Calculated properties

Formula; Space group; Case; Functional; Remark; Result
La₂Pd₂Cu; C2/m; Ag dopant on a Cu site, 1 out of 6; GGA-PBEsol; -; mean density of states in a window of roughly ±0.4 eV centred on EF 0.740 states/eV per atom
(110) Mn₂CoZn surface; F4̄3m; d_slab = 4.0 Å; PBEsol+DMFT; -; "largest local d moment surviving at long times in the paramagnet 3.795 μ_B; largest unscreened (instantaneous) d-shell local moment 3.885 μ_B"
Rb2ZnGe; Cmcm; (010) surface, 7.8 Å film; r²SCAN; -; calculated bandgap 0.0 eV
LaCu4AsP2; P4/nmm; neutral Cu interstitial, 32-atom cell; vdW-DF2; -; mean density of states in a window of roughly ±0.4 eV centred on EF 0.169 states/eV per atom
Bi₂AsTe; R3̄m; -; r²SCAN; -; mean density of states in a window of roughly ±0.4 eV centred on EF 0.533 states/eV per atom
antiperovskite Sr3SnO; Pm-3m; Ge substituting for Sn, 1 in 7; r²SCAN; -; "a-axis lattice constant 5.132 Å; mean dopant–neighbour distance over the 12 closest atoms 3.600 Å; atomic volume change ΔΩ/Ω0 -0.812 %"
(001) LaAu₄ surface; I4/mmm; d_slab = 9.7 Å; HSE; doubtful: it includes the strain energy of another functional's geometry; specific surface energy 0.8 J m⁻²
V₄W₃; I4/mmm; -; PET-OMAD-S (machine-learned potential); -; ΔEf -0.1 eV atom⁻¹